Computed values

formula; symmetry; case; functional; remark; result
ordered Sn0.25Si0.625Ge0.125; P3m1, trigonal; uniaxial strain ε = +1% along [11-20]; r2SCAN; -; avg. transverse strain ε_T -0.208 %
BiPTa2O4Se4; Cm, monoclinic; -; LAK; doubtful: it includes the strain energy of another functional's geometry; E_form -1.44 eV/atom
MoMn2BiO8; C2/m, monoclinic; -; r2SCAN; -; maximum site-projected spin moment 3.900 μ_B
ordered W0.5Mo0.5N; C2/m, monoclinic; -; PBEsol; -; density of states N(E) averaged over approximately E_F ± 0.4 eV 0.441 states/eV per atom